DFT results

* WTaC2 in P4/mmm, on the lattice of NbTaC2: WC calculated bandgap energy 0.0 eV
* sodium cadmium antimonide NaCdSb in P4/nmm: PBEsol Hill shear modulus 12.55 GPa, Young's modulus (Voigt–Reuss–Hill average) 33.13 GPa, elastic stiffness coefficient c11 68.42 GPa, elastic stiffness coefficient c12 9.90 GPa, elastic stiffness coefficient c13 17.61 GPa